free pair of neutral neon and selenium atoms, lowest-lying state found, central collision (b = 0), energy in the centre-of-mass frame by scalar-relativistic ωB97M-V (remark: not checked against measurements) -> distance of closest approach (at 1 eV) 2.134 Å, distance of closest approach (at 3 eV) 1.723 Å, distance of closest approach (at 10 eV) 1.369 Å, distance of closest approach (at 30 eV) 1.115 Å, distance of closest approach (at 100 eV) 0.870 Å, distance of closest approach (at 300 eV) 0.660 Å
polar o-phase (Pca21) HfO₂ (111) film with 5 layers of metal ions and vacuum on both sides, 1 by 2 cell, polar axis c, positive face takes up 3 OH⁻ and negative face an equal number of H⁺ per 90 Å² cell by r²SCAN+rVV10 (remark: the same calculation in HSE06 missed its lab check; sensitive to the arrangement of H; the k-mesh can miss a band edge) -> ionisation energy (from the bulk band edge, polarization's positive face) 6.64 eV, ionisation energy (from the bulk band edge, polarization's negative face) 5.79 eV
C-for-O substitution in a monoclinic HfO₂(001) stack with TaC(001) electrodes on both sides, 1.3 Å from the outermost atomic plane of the electrode at interface 1, coordinated by 2 Hf and 1 Ta, 7.5×10¹³ cm⁻² by HSE (remark: one site in one model; the defect moves or rebonds away from this site) -> number of Bader electrons that the electrode gains from the defect -0.13, Bader charge of the C atom -1.20 e
NH adsorbed on bare NiAl(110), coverage 1.08 per nm², intact by r²SCAN+rVV10 (remark: this method missed its lab check) -> adsorption energy (negative if bound) -4.76 eV
interstitial N inside the layer in free-standing monolayer ZrNCl (β) by dielectric-dependent range-separated hybrid r²SCAN (remark: a further charge may be stable) -> highest stable charge 2 e, lowest stable charge -1 e
interstitial O₂ molecule in a-InGaZnO of composition In:Ga:Zn = 1:3:2, site next to a void, relaxing at q = 0 to triplet O₂ with no O–metal bonds by HSE06 (relaxed in HSE06) (remark: a learned potential made the glass; not checked against measurements, and a related check on crystals missed; one site in one model) -> transition level below conduction band (0/-2) 0.53 eV, transition level below conduction band (0/-1) 0.69 eV, transition level below conduction band (-1/-2) 0.38 eV
amorphous In-Ga-Zn oxide (In:Ga:Zn = 2:1:1), O vacancy (charge +1; the missing O was bonded to 3 In and 1 Zn; nearest metals In at 2.1 Å, Zn at 2.2 Å, In at 2.3 Å, In at 2.5 Å and Ga at 3.3 Å) by HSE (remark: not checked against measurements; a learned potential made the glass; it may ionize in a larger cell) -> energy relative to the mean of the two neighbouring charge states (positive if this form is never stable) 1.05 eV
an O vacancy near the interface of amorphous SiO2 on amorphous InGaZnO4 (model 2), 1.8 Å into the amorphous SiO2 from interface 1, total charge 0, reaction: Si-Si + H2O → Si-OH + H-Si by HSE06 + transition-state theory with a kT/h prefactor (remark: one path at one site in one model; the bonds that change differ from those named; may include a change elsewhere in the stack; more than one step, with one saddle converged; not checked against measurements) -> log10 of the zero-point-corrected forward rate per second (at 125 °C) 7.2, log10 of the zero-point-corrected forward rate per second (at 400 °C) 9.8, log10 of the zero-point-corrected reverse rate per second (at 125 °C) -21.2, log10 of the zero-point-corrected reverse rate per second (at 400 °C) -7.0
gas-phase dissociation CF3CHFCHF2⁻ (much stretched) → CHF2CFCF3⁻ + H, parent molecule: 1,1,1,2,3,3-hexafluoropropane by ωB97M-V//ωB97X-D3(BJ) (remark: not checked against measurements) -> dissociation energy at 0 K 1.99 eV
polar orthorhombic (Pca21) Hf0.5Zr0.5O2 with La on 6.25% of the cation sites and F on 3.12% of the anion sites, stress-free, one quasi-random Hf15Zr15La2O62F2 cell by r²SCAN (remark: not checked against measurements) -> mean optical permittivity 4.78
the reaction SiCl2N(CH3)2* → SiClN(CH3)2* + Cl* on Si-terminated PtSi(011) (axes b < a < c) by r²SCAN+rVV10//rev-vdW-DF2 (remark: not checked against measurements) -> reaction energy (each species adsorbed separately) -0.49 eV
zincblende GaP (F4̄3m), Hf-for-Ga substitution (HfGa), defects of charge +1 at 1 × 10²⁰ cm⁻³, no scattering by free electrons or holes by r²SCAN + T-matrix and Boltzmann transport (remark: this method missed its lab check on dopants that give free carriers; the defect's scattering is probably a little low) -> mean phonon-defect scattering rate from the force-constant change alone (0.5 THz) 0.024 ns⁻¹, mean phonon-defect scattering rate from the force-constant change alone (1 THz) 0.44 ns⁻¹, mean phonon-defect scattering rate from the force-constant change alone (1.5 THz) 2.9 ns⁻¹, mean phonon-defect scattering rate from the force-constant change alone (2 THz) 14 ns⁻¹, mean phonon-defect scattering rate from the force-constant change alone (3 THz) 59 ns⁻¹
gaseous Ir(CO)2⁺, singlet, cation of: dicarbonyliridium by PBE0-D3(BJ)//ωB97X-D3(BJ) (remark: a ground state's spin is unsure; the ion may have a lower form) -> electronic energy of the triplet relative to the singlet 0.29 eV
Al on the Sc site at the coincidence interface between Al₃Sc(111) and O-terminated α-quartz SiO₂(0001), interface supercell with 3:4 surface cells, twist 30°, SiO₂ strain components 1.7% and 1.7%, 1 antisite atom per 0.87 nm² by GGA-PBEsol (remark: the same calculation in r2SCAN missed its lab check; an idealized interface, with no sites tried inside the SiO2; the partner has distorted; a lower structure may exist; the conductor would break within itself first; the fracture surfaces are metastable; the bare oxygen-rich face may have a lower form) -> Rice-Wang change in the work of separation per antisite atom (negative if embrittling) (antisite atom on the Al3Sc fracture surface) -0.64 eV
MoOI₂ on the (110) surface of molybdenum precovered with 8.0 oxygen atoms per nm², supercell area of 1.12 nm² by RPBE//rev-vdW-DF2 (remark: the same calculation in rev-vdW-DF2 missed its lab check on clean surfaces; the layer rearranges into a higher form than its reference, and a lower one may exist; an adsorbed state may be short-lived) -> change in adsorption energy from the clean surface (positive if weaker) 1.93 eV
a-InGaZnO (In:Ga:Zn = 1:3:6), Ga atom (bonded to 4 O; 3.08 Å from the defect) at an O vacancy (charge +2; the missing O was bonded to 1 Ga and 3 Zn; nearest metals Zn at 2.0 Å, Zn at 2.5 Å, Zn at 2.7 Å, Ga at 2.8 Å and Ga at 3.1 Å) by LAK on r²SCAN geometries (remark: such values missed their lab check; a learned potential made the glass; includes a lasting rearrangement of the glass) -> quadrupole coupling C_Q of ⁷¹Ga 25.3 MHz
α-quartz SiO2(0001) with 9.7 geminal silanols per nm², after replacing 6.3 OH per nm² by Cl, reaction OH(surface) + 1/2 Cl2(g) → Cl(surface) + 1/2 O2(g) + 1/2 H2(g), 1.44 nm² cell by r²SCAN+rVV10 (remark: not checked against measurements) -> mean reaction energy (from zero up to this coverage) 2.00 eV
hydrogen transfer from adsorbed SiH₂N(C(CH₃)(NCH₃))(CH₃) to the Co(0001) surface leaving adsorbed SiHN(C(CH₃)(NCH₃))(CH₃) by harmonic transition-state theory on RPBE//rev-vdW-DF2 -> log10 of the forward rate constant in s⁻¹ (200 °C) 7.3, log10 of the forward rate constant in s⁻¹ (300 °C) 8.2, log10 of the forward rate constant in s⁻¹ (400 °C) 8.9, log10 of the backward rate constant in s⁻¹ (300 °C, per site at unit coverages) 6.8
gas-phase dissociative electron attachment e⁻ + PH2Me → PH2⁻ + CH3 by CCSD(T)//ωB97X-D3(BJ) (remark: not checked against measurements) -> thermochemical threshold energy at 0 K 1.76 eV
amorphous ternary oxide containing indium and gallium in a mole ratio of 2 to 1, O atom (bonded to 2 In and 1 Ga; 3.16 Å from the defect) at an O vacancy holding one H (charge +1; as H on metal; the missing O was bonded to 1 In and 2 Ga; nearest metals Ga at 2.1 Å, Ga at 2.5 Å, In at 3.1 Å, Ga at 3.2 Å and Ga at 3.6 Å) by r²SCAN (remark: such values missed their lab check; a learned potential made the glass) -> quadrupole coupling C_Q of ¹⁷O 4.84 MHz, field-gradient asymmetry η 0.24
bare (0001)-oriented β-Si₃N₄ surface, P atom (bonded to 3 H, and to Si of the surface) of intact adsorbed PH3, adsorbed at a surface density of 0.67 × 10¹⁴ per cm² by r²SCAN+rVV10 (remark: the surface is metastable, as it has a lower form; at best metastable, as a reacted form is lower) -> shortest bond length P-H 1.39 Å, longest bond length P-H 1.41 Å, bond length P-Si (to the surface) 2.33 Å, height above the adsorbate-free surface's top heavy atom 1.5 Å
free pair of neutral neon and vanadium atoms, lowest-lying state found, central collision (b = 0), energy in the centre-of-mass frame by scalar-relativistic PBE0 (remark: not checked against measurements) -> distance of closest approach (at 1000 eV) 0.4001 Å, distance of closest approach (at 3000 eV) 0.2473 Å
H₂/m-ZrO₂(1̄11) (clean surface), adsorbed as the whole molecule, 0.75 per square nanometre by ωB97M-V//r²SCAN+rVV10 -> adsorption energy (negative if bound) -0.20 eV
fcc Cu(111) / Lu-terminated CrB-type LuSi(010) junction, bottom → top, 6:2 surface cells, ε_max = 3%, close-packed rows ∥ by RPBE (remark: the same calculation in r2SCAN missed its lab check; an idealized interface) -> work of adhesion (between the lower Cu and the upper LuSi) 1.79 J/m²